{"formula": "Li4VBr6F", "sg": "I-4m2", "xc": "r2SCAN+rVV10", "theoretical band gap [eV]": 0.80}
{"formula": "YMgSi", "sg": "No. 139", "xc": "r2SCAN", "net moment [μB per atom]": 0.00}